Computed values

AlTaSe2S2 in P-1 by r²SCAN+D3(BJ) (remark: doubtful: the cell and its end members may not have kept one structure) → E_mix (ref. AlTaS₄ and AlTaSe₄, both P2/m) 5.387 meV/atom